Calculated properties

1. an N vacancy with added H near the interface of Si3N4 on the polar faces of GaN, 1.2 Å into the amorphous Si3N4 from interface 1, the Ga face, (0001), of GaN against Si3N4: r2SCAN meta-GGA (remark: one site in one model; not checked against measurements) energy gained by binding H, relative to interstitial H 1.8 Å into a-Si3N4, for EF at the GaN conduction-band edge 0.17 eV